Calculated properties

polar orthorhombic ZrO2 (space group Pca2_1) with 3.12% of the cations replaced by Sc and 3.12% by V, at zero stress, single quasirandom Zr30ScVO64 supercell without domain walls, tensor axes: 1 long axis, 3 along P (P = 0 in fluorite) by DFT-LDA (remark: not checked against measurements) → C44 81 GPa, C55 83 GPa, C66 118 GPa
polar orthorhombic (Pca21) ZrO2 with Al on 6.25% of the cation sites and Ta on 6.25% of the cation sites, stress-free, one quasi-random Zr28Al2Ta2O64 cell, single domain, axis 1 the long one and 3 along the polarization as counted from fluorite by DFT-LDA (remark: not checked against measurements) → C44 82 GPa, C55 82 GPa, C66 118 GPa
polar orthorhombic ZrO2 (space group Pca2_1) with 6.25% of the cations replaced by Al and 6.25% by Ta, Zr28Al2Ta2O64 SQS (one configuration), (001) film, in-plane strain 0% biaxial, single domain, long axis labelled 1, polarization axis labelled 3 with its sense taken from the fluorite parent by DFT-LDA (remark: not checked against measurements) → C44 82 GPa, C55 80 GPa, C66 119 GPa
polar Pca2₁ Hf0.5Zr0.5O2 containing Sr on 6.25% of cation sites together with compensating O-site vacancies on 3.12% of O sites, at zero stress, single quasirandom Hf15Zr15Sr2O62 supercell without domain walls, tensor axes: 1 long axis, 3 along P (P = 0 in fluorite) by r²SCAN (remark: not checked against measurements) → C44 85 GPa, C55 71 GPa, C66 100 GPa
polar Pca2₁ Hf0.5Zr0.5O2 containing Sr on 6.25% of cation sites together with compensating O-site vacancies on 3.12% of O sites, Hf15Zr15Sr2O62 SQS (one configuration), (111) film, in-plane strain -2% biaxial, single domain, long axis labelled 1, polarization axis labelled 3 with its sense taken from the fluorite parent by DFT-LDA (remark: not checked against measurements) → C44 72 GPa, C55 71 GPa, C66 93 GPa
polar Pca2₁ Hf0.25Zr0.75O2 containing Sc on 6.25% of cation sites together with compensating O-site vacancies on 1.56% of O sites, at zero stress, single quasirandom Zr23Hf7Sc2O63 supercell without domain walls, tensor axes: 1 long axis, 3 along P (P = 0 in fluorite) by r²SCAN (remark: not checked against measurements) → C44 82 GPa, C55 78 GPa, C66 114 GPa
polar Pca2₁ ZrO2 containing Sc on 6.25% of cation sites together with compensating O-site vacancies on 1.56% of O sites, Zr30Sc2O63 SQS (one configuration), (001) film, in-plane strain -3% biaxial, single domain, long axis labelled 1, polarization axis labelled 3 with its sense taken from the fluorite parent by GGA-PBEsol (remark: not checked against measurements) → C44 77 GPa, C55 91 GPa, C66 132 GPa
Pca2_1 Hf0.5Zr0.5O2:Si with 3.12% Si on the cation sublattice and 1.56% uncompensated O vacancies on the O sublattice, at zero stress, single quasirandom Zr16Hf15SiO63 supercell without domain walls, tensor axes: 1 long axis, 3 along P (P = 0 in fluorite) by DFT-LDA (remark: not checked against measurements) → C44 86 GPa, C55 92 GPa, C66 121 GPa
polar Pca2₁ ZrO2 containing Y on 6.25% of cation sites together with compensating O-site vacancies on 1.56% of O sites, Zr30Y2O63 SQS (one configuration), (001) film, in-plane strain -1% biaxial, single domain, long axis labelled 1, polarization axis labelled 3 with its sense taken from the fluorite parent by r2SCAN+rVV10 (remark: not checked against measurements) → C44 83 GPa, C55 82 GPa, C66 120 GPa
polar orthorhombic (Pca21) Hf0.5Zr0.5O2 with Be on 3.12% of the cation sites and compensating vacancies on 1.56% of the O sites, (001) film at 0% biaxial strain, one quasi-random Zr16Hf15BeO63 cell, single domain, axis 1 the long one and 3 along the polarization as counted from fluorite by r²SCAN (remark: not checked against measurements) → C44 85 GPa, C55 76 GPa, C66 113 GPa
polar Pca2₁ HfO2 containing Mg on 3.12% of cation sites together with compensating O-site vacancies on 1.56% of O sites, at zero stress, single quasirandom Hf31MgO63 supercell without domain walls, tensor axes: 1 long axis, 3 along P (P = 0 in fluorite) by r2SCAN+rVV10 (remark: not checked against measurements) → C44 92 GPa, C55 90 GPa, C66 130 GPa
Pca2₁ HfO2 with Si on 6.25% of cation sites, the dopants filling neighbouring cation planes one after another along b, fully relaxed Hf30Si2O64 supercell, single-domain, x_1 along the long axis and x_3 along P, with P referenced to fluorite by HSE (remark: not checked against measurements; the polar phase is strongly distorted; linear only in small strains) → C44 73 GPa, C55 30 GPa, C66 61 GPa
polar orthorhombic (Pca21) Hf0.5Zr0.5O2 with Ba on 3.12% of the cation sites and compensating vacancies on 1.56% of the O sites, stress-free, one quasi-random Zr16Hf15BaO63 cell, single domain, axis 1 the long one and 3 along the polarization as counted from fluorite by HSE (remark: not checked against measurements) → C44 90 GPa, C55 79 GPa, C66 115 GPa
polar Pca2₁ Hf0.25Zr0.75O2 containing Ba on 6.25% of cation sites together with compensating O-site vacancies on 3.12% of O sites, at zero stress, single quasirandom Zr23Hf7Ba2O62 supercell without domain walls, tensor axes: 1 long axis, 3 along P (P = 0 in fluorite) by HSE (remark: not checked against measurements) → C44 82 GPa, C55 66 GPa, C66 91 GPa
polar Pca2₁ HfO2 containing Sc on 6.25% of cation sites together with compensating O-site vacancies on 1.56% of O sites, Hf30Sc2O63 SQS (one configuration), (111) film, in-plane strain +3% biaxial, single domain, long axis labelled 1, polarization axis labelled 3 with its sense taken from the fluorite parent by GGA-PBEsol (remark: not checked against measurements) → C44 70 GPa, C55 30 GPa, C66 83 GPa
polar orthorhombic ZrO2 (space group Pca2_1) with 3.12% of the cations replaced by Al and 3.12% by Ta, at zero stress, single quasirandom Zr30AlTaO64 supercell without domain walls, tensor axes: 1 long axis, 3 along P (P = 0 in fluorite) by HSE (remark: not checked against measurements) → C44 86 GPa, C55 74 GPa, C66 113 GPa
polar orthorhombic (Pca21) Hf0.5Zr0.5O2, (101) film at +3% biaxial strain, one quasi-random Hf16Zr16O64 cell, single domain, axis 1 the long one and 3 along the polarization as counted from fluorite by r²SCAN (remark: not checked against measurements) → C44 74 GPa, C55 -20 GPa, C66 87 GPa
polar orthorhombic (Pca21) Hf0.5Zr0.5O2 with Er on 6.25% of the cation sites and compensating vacancies on 1.56% of the O sites, (001) film at 0% biaxial strain, one quasi-random Hf15Zr15Er2O63 cell, single domain, axis 1 the long one and 3 along the polarization as counted from fluorite by r2SCAN+rVV10 (remark: not checked against measurements) → C44 87 GPa, C55 83 GPa, C66 119 GPa
polar orthorhombic (Pca21) Hf0.5Zr0.5O2 with La on 3.12% of the cation sites, Ga on 3.12% of the cation sites and compensating vacancies on 1.56% of the O sites, stress-free, one quasi-random Hf15Zr15LaGaO63 cell, single domain, axis 1 the long one and 3 along the polarization as counted from fluorite by HSE (remark: not checked against measurements) → C44 91 GPa, C55 81 GPa, C66 113 GPa
polar orthorhombic (Pca21) Hf0.5Zr0.5O2 with La on 3.12% of the cation sites and F on 1.56% of the anion sites, stress-free, one quasi-random Zr16Hf15LaO63F cell, single domain, axis 1 the long one and 3 along the polarization as counted from fluorite by DFT-LDA (remark: not checked against measurements) → C44 89 GPa, C55 92 GPa, C66 129 GPa
polar Pca2₁ HfO2 containing Mg on 6.25% of cation sites together with compensating O-site vacancies on 3.12% of O sites, at zero stress, single quasirandom Hf30Mg2O62 supercell without domain walls, tensor axes: 1 long axis, 3 along P (P = 0 in fluorite) by r2SCAN+rVV10 (remark: not checked against measurements) → C44 82 GPa, C55 84 GPa, C66 113 GPa
polar orthorhombic ZrO2 (space group Pca2_1) with 12.5% of the cations replaced by Sc and 12.5% by Nb, at zero stress, single quasirandom Zr24Sc4Nb4O64 supercell without domain walls, tensor axes: 1 long axis, 3 along P (P = 0 in fluorite) by DFT-LDA (remark: not checked against measurements) → C44 84 GPa, C55 90 GPa, C66 127 GPa
polar Pca2₁ phase of Hf0.5Zr0.5O2 with 6.25 cat.% Ce, Hf15Zr15Ce2O64 SQS (one configuration), (001) film, in-plane strain 0% biaxial, single domain, long axis labelled 1, polarization axis labelled 3 with its sense taken from the fluorite parent by DFT-LDA (remark: not checked against measurements) → C44 88 GPa, C55 91 GPa, C66 129 GPa
polar Pca2₁ Hf0.5Zr0.5O2 containing Sc on 12.5% of cation sites together with compensating O-site vacancies on 3.12% of O sites, Hf14Zr14Sc4O62 SQS (one configuration), (001) film, in-plane strain +2% biaxial, single domain, long axis labelled 1, polarization axis labelled 3 with its sense taken from the fluorite parent by DFT-LDA (remark: not checked against measurements) → C44 69 GPa, C55 52 GPa, C66 83 GPa
polar orthorhombic (Pca21) Hf0.75Zr0.25O2 with Al on 12.5% of the cation sites and compensating vacancies on 3.12% of the O sites, stress-free, one quasi-random Hf21Zr7Al4O62 cell, single domain, axis 1 the long one and 3 along the polarization as counted from fluorite by r2SCAN+rVV10 (remark: not checked against measurements) → C44 81 GPa, C55 47 GPa, C66 95 GPa
polar Pca2₁ ZrO2 containing Al on 6.25% of cation sites together with compensating O-site vacancies on 1.56% of O sites, Zr30Al2O63 SQS (one configuration), (111) film, in-plane strain +1% biaxial, single domain, long axis labelled 1, polarization axis labelled 3 with its sense taken from the fluorite parent by DFT-LDA (remark: not checked against measurements) → C44 59 GPa, C55 47 GPa, C66 90 GPa
polar orthorhombic Hf0.5Zr0.5O2 (space group Pca2_1) with 6.25% of the cations replaced by Ga and 6.25% by Ta, at zero stress, single quasirandom Hf14Zr14Ga2Ta2O64 supercell without domain walls, tensor axes: 1 long axis, 3 along P (P = 0 in fluorite) by HSE (remark: not checked against measurements) → C44 85 GPa, C55 70 GPa, C66 112 GPa
polar orthorhombic (Pca21) Hf0.5Zr0.5O2 with C on 6.25% of the cation sites, stress-free, one quasi-random Hf15Zr15C2O64 cell, single domain, axis 1 the long one and 3 along the polarization as counted from fluorite by r²SCAN (remark: not checked against measurements) → C44 77 GPa, C55 73 GPa, C66 105 GPa
polar Pca2₁ ZrO2 containing Ni on 9.38% of cation sites together with compensating O-site vacancies on 4.69% of O sites, at zero stress, single quasirandom Zr29Ni3O61 supercell without domain walls, tensor axes: 1 long axis, 3 along P (P = 0 in fluorite) by HSE (remark: not checked against measurements) → C44 61 GPa, C55 58 GPa, C66 77 GPa
polar Pca2₁ ZrO2 containing Cd on 3.12% of cation sites together with compensating O-site vacancies on 1.56% of O sites, at zero stress, single quasirandom Zr31CdO63 supercell without domain walls, tensor axes: 1 long axis, 3 along P (P = 0 in fluorite) by GGA-PBEsol (remark: not checked against measurements) → C44 76 GPa, C55 77 GPa, C66 109 GPa
polar orthorhombic (Pca21) ZrO2 with Ca on 3.12% of the cation sites and compensating vacancies on 1.56% of the O sites, (001) film at 0% biaxial strain, one quasi-random Zr31CaO63 cell, single domain, axis 1 the long one and 3 along the polarization as counted from fluorite by DFT-LDA (remark: not checked against measurements) → C44 82 GPa, C55 84 GPa, C66 117 GPa
polar Pca2₁ HfO2 containing Y on 6.25% of cation sites together with compensating O-site vacancies on 1.56% of O sites, Hf30Y2O63 SQS (one configuration), (111) film, in-plane strain 0% biaxial, single domain, long axis labelled 1, polarization axis labelled 3 with its sense taken from the fluorite parent by DFT-LDA (remark: not checked against measurements) → C44 89 GPa, C55 89 GPa, C66 127 GPa